Compound, Space group, Method, Remark, Result, observed
N4 Zr3, "Pnma, No. 62", r²SCAN shifted to the HSE06 gap, -, "refractive index in the long-wavelength limit 2.97; clamped-ion dielectric permittivity ε(∞) 8.82; index of refraction at 589 nm 3.31; Δn (long-wavelength limit) 0.148; optical anisotropy Δn (589 nm) 0.265; E_onset (direct absorption, α = 1/μm) 2.18 eV", N4 Zr3 (phase not stated): refractive index = 3.2
Na2YbMoO4(PO4), Ibca, r²SCAN, -, atomic volume 14 Å³/atom, -
Co1 La1 Sn3, "I4mm, No. 107", r²SCAN, -, reflectance at 450 nm 50 %; reflectance at 550 nm 53 %; reflectance at 633 nm 58 %; reflectance at 650 nm 59 %, -
CsKSn2O3, R-3m, HSE, -, "calculated minimum direct energy gap 1.74 eV; calculated band gap including spin-orbit coupling 1.65 eV; calculated direct gap E_g,dir with spin-orbit coupling included 1.65 eV", -
Sc4AsTe3, I4/mmm, r²SCAN, -, "ε″ (interband, 3 eV) 8.0; ε″ (interband, 5 eV) 8.2", -
Mo1 Pt1 Rh1, "I4mm, No. 107", r²SCAN, -, "ε″ (interband, 3 eV) 22; ε″ (interband, 5 eV) 7.6", -
Ce1 Na2 O6 Te1, "R-3, No. 148", r²SCAN, -, shortest Te–O distance 1.93 Å; shortest Ce–O distance 2.23 Å; shortest Na–O distance 2.38 Å, -
Ir2CuGa2, P4/mbm, r²SCAN, elastically unstable, D_calc 13.4 g/cm³, -
Pd3 Sr1, "R-3m, No. 166", r²SCAN, -, "ε″ (interband, 3 eV) 9.7; ε″ (interband, 5 eV) 4.9", -
Ag3 F8 Rh1, "C222, No. 21", r²SCAN, -, shear modulus G 9.0 GPa; Young's modulus 24.6 GPa; Poisson ratio 0.37; D_calc 4.83 g/cm³; bulk modulus (K) 27.2 GPa; universal anisotropic index 2.8, -
Ac1 O6 Pt1 Pu1, "P-31c, No. 163", r²SCAN, -, magnitude of the Pu spin magnetic moment with spin-orbit coupling 2.69 Bohr magnetons; total spin magnetization with SOC 2.87 μB per formula unit, -
Ge1 Ni4 P3 Sr2, "P-4m2, No. 115", r²SCAN, -, unscreened intraband plasma energy 4.41 eV; lowest bare plasma energy over all polarisations 3.23 eV; lowest bulk plasmon energy 16.44 eV; localised surface plasmon Q factor (−ε_1/ε_2) for 633 nm light 0.41; total solar absorptance of an opaque surface 43 %; visible light transmittance of a 10 nm film 46 %, -